Task: estimate the r2SCAN+rVV10 result for rhenium cluster (n = 3) on a bare WC(0001) substrate with an tungsten-terminated surface (energetically preferred flat adsorption geometry).
Answer: closest Re···Re contact within the cluster 2.62 Å, minimum distance to surface W atoms 2.52 Å, Σq_Bader over the cluster atoms -1.12 e, net Hirshfeld spin moment of the cluster 1.8 Bohr magnetons and adhesion energy from a single-point free-cluster reference at the supported geometry (positive if bound) 14.62 eV